1. Zn2HgSn (Cm): PBE N(E_F) 0.327 states/eV per atom
2. WMo2ReS8 (Cm), -4.5% uniaxial strain along [010]: optB88-vdW calculated band gap E_g 0.00 eV
3. YMnSe3 (P63/mmc): PBE density ρ 4.903 g/cm³, average nearest-neighbor distance 2.586 Å, lattice parameter a 4.361 Å, unit cell dimension c 15.66 Å, average first-shell bond length around the Se site 2.514 Å
4. zinc-blende SiGe (F-43m), ε_biax = -1.6% in the (110) plane: PBE lowest optical phonon frequency at Γ (imaginary shown as negative) 403.0 cm⁻¹
5. Hf3Nb2C5 (R-3m): MACE-MPA-0 (machine-learned potential) (remark: without LO-TO splitting) highest phonon wavenumber at q = 0 (without LO–TO splitting) 687 cm⁻¹
6. CdHg5S6 (C2): PBE average first-shell bond length around the S site 2.515 Å
7. Ba2Bi2O5 (P21/c): BLYP effective mass of electrons 0.58 m_0
8. BiIn2SbTe6, atomically thin sheet, +1% uniaxial strain along the shortest lattice vector: HSEsol calculated band gap E_g 0.32 eV